interstitial C at the 31° (-5 -3 4)/(-3 2 1) asymmetric grain boundary in θ-CuAl2, site ranked 2 of 95 from the most stable by a learned potential, 0.91 solute atoms per nm² by r²SCAN → shortest carbon-aluminum distance 2.00 Å, Voronoi volume of the carbon solute atom 10.1 Å3